DFT results

## Zn4SeS3 (P-43m), Re on Zn's site, an ordered alloy
r²SCAN results
Bader charge of the Re atom (defect charge +3): 1.32 e
Bader charge of the Re atom (defect charge +2): 1.18 e
Bader charge of the Re atom (defect charge +1): 1.02 e
Bader charge of the Re atom (defect charge -1): 0.64 e